Calculated properties

| formula | system | method | remark | result |
|---|---|---|---|---|
| La2Si2O7 (amorphous) | reaction Si-O + H2S → Si-SH + H-O of one molecule with one Si-O bond, at one typical bond | r2SCAN on r2SCAN+rVV10 geometries | barely checked against measurements; a learned potential made the glass; probably about 0.2 eV too low, to judge by coupled cluster on molecules; the search is unsure in glasses with a metal; many such bonds gave no path; a higher saddle may lie on the way; includes the molecule's move from another atom, where it may react more easily | activation barrier (from the molecule's lowest state beside the bond) 1.04 eV |
| otherwise bare AlAs(110) | reaction C2H5* + H* → C2H6(g) (recombinative desorption) at two top atoms that face each other across a trough (Al-C2H5 and As-H), 1.36 nm² cell | r2SCAN+rVV10 | this method missed its lab check on barriers | activation barrier 0.93 eV; reverse barrier (from the adsorbed products) 1.64 eV |
| clean Al(111) | reaction SiH4 → SiH3* + H* (dissociative adsorption), 1.10 nm² cell | r2SCAN+rVV10 | this method missed its lab check on barriers; a barrierless path may exist; a higher saddle may lie on the way | activation barrier (from the adsorbed state) 0.68 eV; transition-state energy (relative to the separated reactants) 0.50 eV; reverse barrier 0.32 eV; overall barrier (largest rise from any state to a later one) 0.68 eV |
| hydrogen-terminated 4H-SiC(000-1) with one C-H bond per top-layer C atom | etch step (*Si)CH3 + H(g) → *Si• + CH4(g) (H• breaking the last C-Si back bond, from the C side; once the site has reacted with 2 H2), 0.98 nm² cell | HSE06-D3(BJ)//r2SCAN+rVV10 | this method missed its lab check on barriers; a lower path may exist; on the hexagonally stacked one of this polytype's two terraces; semilocal DFT tends to lower or remove radicals' barriers | activation barrier (from the adsorbed state) 0.33 eV; transition-state energy (relative to the separated reactants) 0.30 eV; overall barrier (largest rise from any state to a later one, desorption included) 0.33 eV |
| Si(110) surface with each topmost Si atom bonded to one H atom | etch step H(g) → H (on the site's neighbour Si), with the surface's Si-Si parted (the first reaction of H• near the Si-Si chain bond of (*Si)(*SiH)2SiH), 1.25 nm² cell | r2SCAN+rVV10 | this method missed its lab check on barriers; another bond may react more easily; no saddle was found; semilocal DFT tends to lower or remove radicals' barriers | activation barrier (from the start of the path) 0.00 eV |
| fluorinated α-Al2O3(0001), with 15.3 F per nm² | ligand transfer F* + AlCl2(CH3) → Cl* + AlFCl(CH3), which hands Cl to a top Al atom (originally bonded to 3 O and 3 F), 1.37 nm² cell | HSE06-D3(BJ)//r2SCAN+rVV10 | r2SCAN+rVV10 missed its lab check on barriers; a surface atom is also pulled from its site | activation barrier (from the adsorbed state) 1.55 eV; transition-state energy (relative to the separated reactants) 1.04 eV; reverse barrier (from the adsorbed products) 0.32 eV |
| Cl-terminated Ge(001)-(2×1) | reaction Sn (second layer) + Ge (top layer) → Sn (top layer) + Ge (second layer) (direct exchange between the top two layers; the two bonded atoms swap places directly, with no adatom or vacancy to help), 2.56 nm² cell | r2SCAN+rVV10 | not checked against measurements; a structure isn't fully relaxed | activation barrier 2.27 eV; reverse barrier 2.49 eV |
| otherwise H-covered diamond(110) | reaction SiH3* → SiH2* + H* (decomposition of an adsorbed fragment; the group's H moves to a surface C atom that is bonded to its site) at two bonded surface atoms (C-SiH3 and bare C), 1.07 nm² cell | rev-vdW-DF2//r2SCAN+rVV10 | r2SCAN+rVV10 missed its lab check on barriers; the reference surface relaxed to a lower form | activation barrier 0.88 eV; reverse barrier 1.05 eV |